DFT results

| Crystal | Symmetry | System | Functional | Remark | Result |
|---|---|---|---|---|---|
| BSG oxide with a 4:15 B-to-Si atomic ratio (simulation cell Si30B8O72) | - | one HF molecule, at one cell's lowest site, centred 2.64 Å from the nearest atom of the undisturbed glass, closest contact H to O 1.69 Å | rev-vdW-DF2 on r²SCAN+rVV10 geometries | not checked against measurements; the glass is a bond-switching model | solution energy E_sol (gas-phase reference, negative = bound) -0.48 eV |
| cubic nickel (Ni) | Fm-3m, No. 225 | bound vacancy–sulfur pair, ferromagnetic, S next to 12 Ni, including the vacancy's formation, S taken from S2 gas | RPBE | not checked against measurements | energy of solution ΔE_sol (ZPE not included) 0.16 eV; solution energy E_sol including zero-point energy 0.16 eV |
| cubic rhodium aluminide (RhAl) | Pm-3m, No. 221 | Ir replacing Al | RPBE on r²SCAN geometries | not checked against measurements | dissolution energy of Ir with elemental bulk Ir and Al as reference states 3.03 eV |
| MoN | Pnma | Zr on Mo's site | optB86b-vdW on r²SCAN geometries | not checked against measurements; the perfect host can distort, which makes this less sure | dissolution energy of Zr with elemental bulk Zr and Mo as reference states -1.88 eV |